Computed values

PBE0 run on GeSiN2O (Cm), ε_biax = +1% in the (001) plane finished: theoretical smallest direct gap = 6.157 eV